Calculated properties

Q: What does PBEsol+DMFT give for CrTi₂HfC₂N₂ (No. 8) (ordered, space group Cm, 58% unlike pairs)?
A: The largest paramagnetic-state d-shell local moment at long times is 2.282 μ_B and the maximum instantaneous local moment of a d shell is 2.709 μ_B.

Q: What does PBEsol+DMFT give for Co4Rh (I4/m)?
A: The largest paramagnetic-state d-shell local moment at long times is 0.694 μ_B, the maximum instantaneous local moment of a d shell is 1.622 μ_B and the m*/m_band is 2.069.

Q: What does PBEsol+DMFT give for Sc₂FeIr (No. 123)?
A: The largest paramagnetic-state d-shell local moment at long times is 0.848 μ_B, the maximum instantaneous local moment of a d shell is 1.874 μ_B and the m*/m_band is 1.748.

Task: estimate the PBEsol+DMFT result for Mn₅Ga (No. 65) (+0.5% equibiaxial strain in (001)).
Answer: largest paramagnetic-state d-shell local moment at long times 2.802 μ_B and maximum instantaneous local moment of a d shell 3.142 μ_B

Q: What does PBEsol+DMFT give for Mn₅ZnGa₄ (No. 123) (+0.8% equibiaxial strain in (001))?
A: The largest paramagnetic-state d-shell local moment at long times is 2.700 μ_B and the maximum instantaneous local moment of a d shell is 3.051 μ_B.

Task: estimate the PBEsol+DMFT result for Co₇Au (No. 225).
Answer: largest paramagnetic-state d-shell local moment at long times 1.131 μ_B, maximum instantaneous local moment of a d shell 1.747 μ_B and m*/m_band 3.089

Task: estimate the PBEsol+DMFT result for Ca₃FeNb₂O₉ (No. 164).
Answer: largest paramagnetic-state d-shell local moment at long times 3.761 μ_B and maximum instantaneous local moment of a d shell 3.803 μ_B

Task: estimate the PBEsol+DMFT result for Ti₄CoSe₈ (No. 12).
Answer: largest paramagnetic-state d-shell local moment at long times 1.581 μ_B and maximum instantaneous local moment of a d shell 1.838 μ_B

Task: estimate the PBEsol+DMFT result for La₂FeGaC (No. 123).
Answer: largest paramagnetic-state d-shell local moment at long times 0.985 μ_B, maximum instantaneous local moment of a d shell 2.030 μ_B and m*/m_band 1.933

Q: What does PBEsol+DMFT give for Co₄PtFe (No. 25)?
A: The largest paramagnetic-state d-shell local moment at long times is 2.074 μ_B and the maximum instantaneous local moment of a d shell is 2.527 μ_B.

Q: What does PBEsol+DMFT give for Mn₄WIn₃ (No. 123) (in the unit cell of Ti₄WIn₃)?
A: The largest paramagnetic-state d-shell local moment at long times is 3.645 μ_B and the maximum instantaneous local moment of a d shell is 3.761 μ_B.

Task: estimate the PBEsol+DMFT result for CrCo2Ge (P4/mmm) (at 4 GPa).
Answer: largest paramagnetic-state d-shell local moment at long times 2.807 μ_B and maximum instantaneous local moment of a d shell 3.214 μ_B